Computed values

Calculations on orthorhombic intermetallic HfZr3Al12 (Amm2) with SCAN (remark: doubtful: it includes the strain energy of another functional's geometry) yield a formation energy referenced to the Fmmm phases of ZrAl3 and HfAl3 of 0.542 meV/atom.